Task: estimate the r²SCANh result for BiCu15CdZn8Ge7S32 [P-4].
Answer: calculated band-gap energy 1.28 eV

Task: estimate the HSE06 result for AgHF2 [P4/mbm].
Answer: calculated band-gap energy 3.44 eV

Q: What does HSE06 give for Ni3Al4O9 [P-1]?
A: The calculated band-gap energy is 4.25 eV.

Q: What does r2SCAN give for Ag3TaS4 [P-43m]?
A: The calculated band-gap energy is 1.06 eV.